{"formula": "Co(acac) adsorbed on Co/Si-terminated CoSi2(110)", "case": "acac: acetylacetonate", "xc": "optB88-vdW//rev-vdW-DF2", "remark": "the same calculation in rev-vdW-DF2 missed its lab check", "formation energy relative to Co(s), CH₄(g), H₂O(g) and H₂(g) [eV]": 3.05}
{"formula": "atomic H adsorbed on Al/Cu-terminated η2-CuAl(001) (axes b < c < a)", "xc": "optB88-vdW//rev-vdW-DF2", "remark": "the same calculation in rev-vdW-DF2 missed its lab check", "energy of formation from H₂(g) [eV]": -0.26}
{"formula": "N_O in amorphous In-Ga-Zn-O (In:Ga:Zn = 3:1:2)", "case": "O site, original bond lengths Zn–O 1.93 Å, In–O 2.17 Å, Zn–O 2.22 Å, In–O 2.26 Å, EF at the CBM, referenced to ½N₂ and ½O₂", "xc": "HSE06 (relaxed in HSE06)", "remark": "a learned potential made the glass; not checked against measurements, and a related check on crystals missed; one site in one model; includes a lasting rearrangement of the glass", "formation energy of the defect in the +1 charge state [eV]": 5.22}
{"formula": "interstitial H near the interface of SiO2 on relaxed Si0.25Ge0.75(001)", "case": "1.2 Å into the amorphous SiO2 from interface 2, bonded to 1 Ge at charge +1, bonded to 1 Si at charge -1, Fermi level at the VBM of Si0.25Ge0.75, against H2 molecules", "xc": "HISS", "remark": "one site in one model; its rebonding leaves an atom further out short of a bond; not checked against measurements", "formation energy, charge state 0 [eV]": 1.32}
{"formula": "interstitial H near the interface of SiO₂ on the polar faces of Al₀.₂₅Ga₀.₇₅N", "case": "1.5 Å into the amorphous SiO2 from interface 1, the metal face, (0001), of Al0.25Ga0.75N against SiO2, bonded to 1 N at charge +1, bonded to 1 Al at charge -1, Fermi level at the VBM of Al0.25Ga0.75N, against H2 molecules", "xc": "r2SCAN", "remark": "one site in one model; not checked against measurements", "formation energy, charge state -1 [eV]": 2.50}
{"formula": "SiF3 adsorbed on Si-terminated tetragonal WSi2(112) precovered with 9.6 F per nm²", "case": "1.24 nm² cell", "xc": "optB88-vdW//rev-vdW-DF2", "remark": "the same calculation in rev-vdW-DF2 missed its lab check on clean surfaces; the surface itself rearranges; the layer rearranges into a higher form than its reference, and a lower one may exist; an adsorbed state may be short-lived; may include a further rebuilding of the surface", "E_form (ref. HF(g), SiH₄(g), H₂(g)) [eV]": -3.84, "ΔΔE_ads vs. clean surface (positive = weaker binding) [eV]": 1.02}
{"formula": "fluorine interstitial defect in amorphous In-Ga-Zn oxide of metal composition In:Ga:Zn = 2:3:1", "case": "site where it relaxes to a fluoride ion in the -1 charge state, F coordinated to Ga (1.96 Å) and Zn (2.04 Å), Fermi level at the CBM, relative to ½F₂", "xc": "HSE06 (relaxed in HSE06)", "remark": "a learned potential made the glass; not checked against measurements; one site in one model; includes a lasting rearrangement of the glass", "formation energy of the defect in the -1 charge state [eV]": -2.71}
{"formula": "near-interface H interstitial in the o-HfO₂(100)/a-SiO₂ stack", "case": "4.0 Å into the orthorhombic HfO2 from interface 2, bonded to 1 O at charge +1, bonded to 3 Hf at charge -2, Fermi level at the VBM of orthorhombic HfO2, against H2 molecules", "xc": "r2SCAN", "remark": "one site in one model; its depth differs with its charge; not checked against measurements", "formation energy, charge state -2 [eV]": 9.36}
{"formula": "atomic H adsorbed on Ru(10-15) precovered with 2.2 tmm per nm²", "case": "1.35 nm² cell, tmm: trimethylenemethane", "xc": "rev-vdW-DF2", "remark": "this method missed its lab check on clean surfaces; the layer rearranges into a lower form than its reference; the layer has a lower arrangement that the search missed; the search may have missed a lower arrangement of the layer", "energy of formation from H₂(g) [eV]": -0.67, "ΔΔE_ads vs. clean surface (positive = weaker binding) [eV]": -0.03}
{"formula": "cyclic CCH(O)CH₂CH₂CHCHCH₂CH₂ adsorbed on the Rh(100) surface", "xc": "rev-vdW-DF2", "remark": "this method missed its lab check", "E_form (ref. H₂O(g), CH₄(g), H₂(g)) [eV]": 6.26}
{"formula": "atomic nickel adsorbed on the Si-terminated (111) surface of NiSi₂ with 5.2 preadsorbed chlorine atoms per nm²", "case": "A = 1.15 nm²", "xc": "r2SCAN+rVV10//rev-vdW-DF2", "remark": "the same calculation in rev-vdW-DF2 missed its lab check on clean surfaces", "formation energy relative to the Ni bulk phase [eV]": -0.55, "ΔΔE_ads vs. clean surface (positive = weaker binding) [eV]": -0.26}
{"formula": "HfH(NH2)Cp adsorbed on Hf/N-terminated HfN(100)", "xc": "optB88-vdW//rev-vdW-DF2", "remark": "the same calculation in rev-vdW-DF2 missed its lab check", "formation energy relative to Hf(s), CH₄(g), NH₃(g) and H₂(g) [eV]": 1.64}
{"formula": "interstitial Zn near the interface of amorphous Al2O3 on amorphous InGaZn4O7", "case": "6.9 Å into the amorphous InGaZn4O7 from interface 2, bonded to 4 O at charge +2, Fermi level at the VBM of amorphous InGaZn4O7, against hcp Zn", "xc": "r2SCAN", "remark": "one site in one model; includes a wider rearrangement of the stack; the defect moves or rebonds away from this site; not converged with the cell's size; not checked against measurements", "formation energy, charge state +2 [eV]": -3.81}
{"formula": "Al(CH3)Br adsorbed on Al-terminated D023-ZrAl3(110)", "xc": "rev-vdW-DF2", "remark": "this method missed its lab check", "formation energy relative to Al(s), HBr(g), CH₄(g) and H₂(g) [eV]": -1.69}
{"formula": "Si on C's site near the interface of SiO2 on 4H-SiC(11-20)", "case": "3.8 Å into the 4H-SiC from interface 1, at a site bonded to 4 Si, Fermi level at the VBM of 4H-SiC, against Si and graphite", "xc": "r2SCAN", "remark": "one site in one model; not checked against measurements", "formation energy, charge state +2 [eV]": 4.62, "formation energy, charge state +1 [eV]": 4.34, "formation energy, charge state 0 [eV]": 4.40}
{"formula": "F_O in amorphous In-Ga-Zn-O (In:Ga:Zn = 2:1:3)", "case": "relative to half a molecule each of F₂ and O₂, electron chemical potential at the CBM, O site with original nearest neighbours Zn at 1.88, 1.92 Å and In at 2.04 Å", "xc": "HISS", "remark": "a learned potential made the glass; not checked against measurements; one site in one model; includes a lasting rearrangement of the glass", "formation energy of the defect in the +1 charge state [eV]": -0.92}